Ag18F36GdRh5 in C2/m
functional: DFT (r2SCAN)
density: 6.45 g/cm³
energy above competing phases: 24 meV/atom
cohesive energy: 3.51 eV/atom

LaY2O3(OH)Se in R-3m, (0001) surface
functional: band alignment in G0W0 (on r2SCAN's bands)
ionisation energy by G0W0 at the most stable face: 3.58 eV
electron affinity by G0W0: -0.69 eV

O5Sc2Ti in Cmc21
functional: DFT (r2SCAN)
static dielectric constant: 18.6

GaLiTe2 in Pna21
functional: DFT (r2SCAN)
formation energy: -0.74 eV per atom

Lu2O4 in C2/m
functional: DD-r2SCANH with spin-orbit coupling
excess of the least direct gap over the band gap by DD-r2SCANH: 0.06 eV

Ag5BiCs12CuSe4Ta5Te20 in F222
functional: r2SCAN+rVV10
formation energy: -0.77 eV per atom

Gd2HN in R-3m
functional: DFT (r2SCAN)
formation energy: -1.10 eV per atom

Ge4Pd6Sm in P-6m2
functional: DFT (r2SCAN)
remark: 4f levels left out
calculated band gap: 0.00 eV

W3ZnZr(0 0 1) slab in P4/nmm
functional: DFT (r2SCAN)
surface energy: 1.15 J/m²

wurtzite-kesterite Ag2S4SnZn(1 0 1) slab
functional: r2SCAN+rVV10
surface energy: 0.56 J/m²

Ag6Re2O8TeSe in P21
functional: DFT (r2SCAN)
formation energy: -0.94 eV per atom

CrCs2O4(0 0 1) slab in Cmc21, no spin
functional: DFT (r2SCAN)
remark: may be polar
surface energy: 0.43 J/m²

Ni4O16VW3 in P2
functional: DFT (r2SCAN)
volume: 10.2 Å³ per atom

Ba2LaNb2O12Ru2Sr in P42/nnm
functional: DFT (r2SCAN)
shear modulus: 70 GPa
Young's modulus: 187 GPa

Mg3SeTe2(0 1 0) slab in Cc, against: InP
functional: band alignment (HSE06, as a correction to r2SCAN+rVV10)
barrier for electrons from InP by HSE06 at the most stable face: 0.94 eV
barrier for holes from InP by HSE06 at the most stable face: 0.84 eV
limiting barrier from InP by HSE06: 0.84 eV

F2SeSr2 in P-3m1
functional: the study of doping limits (r2SCAN, against HSE06's band edges)
p-type doping limit above the valence-band top: -0.11 eV
n-type doping limit below the conduction-band bottom: 0.19 eV